{"compound": "Ta3Te4Se2", "space_group": "C2/m", "method": "r²SCAN+D4", "area-normalized exfoliation energy [meV Å⁻²]": 20.6}
{"compound": "Nb1 Te5", "space_group": "Cmcm", "method": "r²SCAN+D4", "area-normalized exfoliation energy [meV Å⁻²]": 13.8, "exfoliation energy E_exf (dispersion term omitted) [meV Å⁻²]": 3.52}